Calculated properties

rutile TiO₂ (P4₂/mnm); r2SCAN meta-GGA; optical dielectric constant calculated with r2SCAN: 6.99; vs lab value: electronic permittivity 7.37 (rutile, weighted mean over directions)
AlSb (F-43m); r2SCAN meta-GGA; optical dielectric constant calculated with r2SCAN: 10.15; vs lab value: electronic permittivity 9.88 (zincblende, 300 K)
mercury cadmium indium selenide (HgCd₃In₈Se₁₆) (P4̄); r2SCAN meta-GGA; optical dielectric constant calculated with r2SCAN: 6.95
MgBAsO₅ (P2₁/c); r2SCAN meta-GGA; optical dielectric constant calculated with r2SCAN: 3.46